First-principles data

oxygen-vacancy–nitrogen complex near the interface of an amorphous Hf₀.₅Zr₀.₅O₂ film on amorphous SiO₂, 1.2 Å from interface 1 on the amorphous Hf₀.₅Zr₀.₅O₂ side | r2SCAN (remark: one site in one model; the defect moves or rebonds away from this site; includes a wider rearrangement of the stack; not checked against measurements) | binding energy of N relative to a free N atom (positive if bound), charge state +1 before and after binding 4.13 eV